| crystal | space group | case | method | theoretical band gap [eV] | expt. |
|---|---|---|---|---|---|
| InSe₄V | Pmn2₁, no. 31 | - | PBE+D3(BJ) | 0.00 | - |
| NbSi₈Ti₄Zr₃ | Pmm2, no. 25 | - | PBE | 0.00 | - |
| GeSi₃Ti₂Zr₂ | Pm, no. 6 | +1.2% equibiaxial strain in (100) | PBE | 0.00 | - |
| MgZnO2 | Pmc21 | - | PBE | 2.04 | Mg0.5Zn0.5O (alloy): band gap = 4.5 eV (film) |
| Ge₂S₃Sc₂Se₂ | P3m1, no. 156 | biaxially strained by +1% in the (0001) plane, cell otherwise fixed | PBEsol | 0.85 | - |
| NiPV | F-43m, no. 216 | - | PBE | 0.00 | - |
| ZrSiO4 | Cmmm | - | GW (G0W0@PBEsol) | 3.29 | ZrSiO4 (body-centred tetragonal, I41/amd): band gap = 6.5 eV (approximate experimental value) |
| SiGe | Pmma | -2.4% uniaxial strain along [001], other dimensions held | GW (G0W0@PBE) | 0.78 | Si0.5Ge0.5 (alloy, amorphous): optical gap = 1.43 eV (film, hydrogenated a-Si,Ge:H, about 50 at.% Ge, magnetron sputtered, Tauc plot) |